Simulation summary

Cu2HfSe3 in P21/m
functional: PET-OMat-S (machine-learned potential)
ΔEf: -0.7 eV atom⁻¹

SnZrSe3Te in P3m1
functional: HSE06
remark: doubtful: it includes the strain energy of another functional's geometry
ΔEf: -0.8 eV atom⁻¹

Pd2PtIn3 in P-3m1
functional: LDA
ΔEf: -0.5 eV atom⁻¹

sodium manganese hydride (Na₃MnH₆) in #148
functional: r2SCAN
ΔEf: -0.2 eV atom⁻¹

rubidium yttrium lutetium fluoride (RbYLuF₇) in #38
functional: PBEsol
ΔEf: -3.9 eV atom⁻¹

ZrInZn2 in P4/mmm
functional: HSE06
ΔEf: -0.4 eV atom⁻¹

ordered Hf₀.₅Ti₁.₅C in #6
functional: PET-OMat-S (machine-learned potential)
ΔEf: -0.7 eV atom⁻¹

magnesium lead tin selenide (MgPbSn₄Se₆) in #10
functional: SCAN
remark: doubtful: it includes the strain energy of another functional's geometry
ΔEf: -0.6 eV atom⁻¹

barium zinc silicide (BaZn₃Si) in #107
functional: rev-vdW-DF2
remark: doubtful: it includes the strain energy of another functional's geometry
ΔEf: -0.3 eV atom⁻¹

AgGaSTe in Cc
functional: r²SCAN+D3(BJ)+SOC
ΔEf: -0.5 eV atom⁻¹

ordered IrBiSe₀.₇₅S₀.₂₅ in #146
functional: PET-OMAD-S (machine-learned potential)
ΔEf: -0.3 eV atom⁻¹

CuAgCd₂Ga₂Se₆ in #1
functional: WC
remark: doubtful: it includes the strain energy of another functional's geometry
ΔEf: -0.5 eV atom⁻¹

TaNbIn in I4mm
functional: HSE06
remark: doubtful: it includes the strain energy of another functional's geometry
ΔEf: 0.0 eV atom⁻¹

Zr-Ag-In compound Zr₆AgIn in #200
functional: SCAN+rVV10
ΔEf: -0.2 eV atom⁻¹

In3P2As in Cm
functional: HSE06
ΔEf: -0.3 eV atom⁻¹

Y-Zn-Al-Ga compound Y₆Zn₃Al₂Ga in #71
functional: HSE06
ΔEf: -0.5 eV atom⁻¹

Ir-Cu-Zn-Sn compound IrCuZnSn in #119
functional: r²SCAN+SOC
ΔEf: -0.1 eV atom⁻¹

Ga5P3Sb2 in I-4m2
functional: r2SCAN
ΔEf: -0.3 eV atom⁻¹

ordered AuNiAs₀.₅P₀.₅ in #99
functional: PBEsol
ΔEf: -0.1 eV atom⁻¹

MoReSi in P-62m
functional: LDA
ΔEf: -0.3 eV atom⁻¹

LaGeAl in #187
functional: HSE06
ΔEf: -0.8 eV atom⁻¹

indium lanthanum telluride (InLaTe₂) in #160
functional: LAK
remark: doubtful: it includes the strain energy of another functional's geometry
ΔEf: -1.2 eV atom⁻¹

Ca-Au-Sn compound Ca₂AuSn in #123
functional: HSE06
remark: doubtful: it includes the strain energy of another functional's geometry
ΔEf: -0.7 eV atom⁻¹

strontium silver gallium germanide (SrAg₂GaGe) in #44
functional: r2SCAN
ΔEf: -0.3 eV atom⁻¹